Calculated properties

Al₃PdY in P2₁/m, no. 11 / r2SCAN / average Bader volume of Y: 17.1 Å³ / average Bader volume of Pd: 31.2 Å³ / average Bader volume of Al: 15.0 Å³
Sn₂Pt₂Ba in C2/m, no. 12 / r2SCAN / average Bader volume of Ba: 26.9 Å³ / average Bader volume of Pt: 26.0 Å³ / average Bader volume of Sn: 24.5 Å³
C₁₀H₁₆N₂O₇ in P1, no. 1 / r²SCAN+rVV10 / average Bader volume of C: 8.0 Å³ / average Bader volume of H: 4.2 Å³ / average Bader volume of O: 16.7 Å³ / average Bader volume of N: 15.0 Å³
Sc3AsTe2 in C2/c / r2SCAN / average Bader volume of Sc: 12.1 Å³ / average Bader volume of As: 32.2 Å³ / average Bader volume of Te: 37.2 Å³